Computed values

a free-standing (101) film of 8 cation layers cut from polar orthorhombic (Pca21) HfO2 (polar axis c, with 3 × (O replaced by NH) on each face per 36 Å² cell) was studied in r2SCAN+rVV10 (remark: not checked against measurements; it may have no barrier to the lower form; sensitive to the arrangement of H; only metastable; the k-mesh can miss a band edge), where its electron affinity from the bulk CBM at the positive polar surface equals 0.06 eV and its bulk-referenced electron affinity (negative polarization face) equals 1.91 eV.

a polar o-phase (Pca21) ZrO<sub>2</sub> (100) film with 8 layers of metal ions and vacuum on both sides (top and bottom surfaces each losing 2 O per 26 Å² cell and gaining 2 F per O lost, polar direction c) was studied in HSE06 on r2SCAN+rVV10 geometries (remark: not checked against measurements; the k-mesh can miss a band edge), where its EA (bulk band edge, mean of both faces) equals 4.75 eV.